Q: What does r²SCAN give for Ta3Al2(100) [P4/mbm, #127] (thickness t = 17.3 Å)?
A: The surface energy is 2.88 J/m2.

Task: estimate the MACE-MPA-0 (machine-learned potential) result for the (001) surface of LiScSi2O6 [C2/c] (10.1 Å film).
Answer: surface energy 1.25 J/m2

Task: estimate the r2SCAN+SOC result for Zr2Pt3Si4(110) [Cmce, #64] (thickness t = 7.6 Å) (remark: doubtful: it includes the strain energy of another functional's geometry).
Answer: surface energy 1.48 J/m2

Q: What does WC give for the (101) surface of Pb2SeTe [I41/amd] (11.2 Å film) (remark: doubtful: it includes the strain energy of another functional's geometry)?
A: The surface energy is 0.28 J/m2.

Q: What does HSE06 give for La4CoTe2(100) [I4/mmm, #139] (thickness t = 4.8 Å) (remark: doubtful: it includes the strain energy of another functional's geometry)?
A: The surface energy is 0.61 J/m2.

Q: What does MACE-MPA-0 (machine-learned potential) give for the (11-20) surface of Pd2Ni2AgIn5 [P3m1] (4.4 Å film)?
A: The surface energy is 0.76 J/m2.

Q: What does PET-MAD-S 1.6 (machine-learned potential) give for Mg3Hf2(11-20) [R-3m, #166] (thickness t = 7.9 Å)?
A: The surface energy is 1.38 J/m2.

Task: estimate the BEEF-vdW result for Mn(001) [Cmcm, #63] (thickness t = 13.1 Å) (remark: doubtful: it includes the strain energy of another functional's geometry).
Answer: surface energy 3.05 J/m2

Task: estimate the BEEF-vdW result for La6Sn3O2(101) [I4/mmm, #139] (thickness t = 4.8 Å) (remark: doubtful: it includes the strain energy of another functional's geometry).
Answer: surface energy 0.73 J/m2

Task: estimate the r2SCAN+rVV10 result for the (100) surface of Ta2WMn [Pmma] (8.9 Å film).
Answer: surface energy 3.41 J/m2

Q: What does LDA give for Mn2NiAl3(101) [P4/mmm, #123] (thickness t = 8.0 Å) (remark: doubtful: it includes the strain energy of another functional's geometry)?
A: The surface energy is 2.51 J/m2.

Task: estimate the LDA result for In3P2Sb(110) [Cmc21, #36] (thickness t = 8.4 Å) (remark: doubtful: it includes the strain energy of another functional's geometry).
Answer: surface energy 0.56 J/m2

Q: What does r²SCAN give for ZrTe2(010) [C2/m, #12] (thickness t = 5.8 Å)?
A: The surface energy is 0.88 J/m2.

Q: What does LDA give for the (11-20) surface of Mg2Cd3SSe4 [R3m] (8.4 Å film) (remark: doubtful: it includes the strain energy of another functional's geometry)?
A: The surface energy is 0.47 J/m2.

Task: estimate the r²SCAN result for the (100) surface of Pd5Au2Te [I4/mmm] (8.1 Å film).
Answer: surface energy 1.18 J/m2

Q: What does MACE-MPA-0 (machine-learned potential) give for the (010) surface of Sr3In4Ga2 [C2/m] (4.9 Å film)?
A: The surface energy is 0.59 J/m2.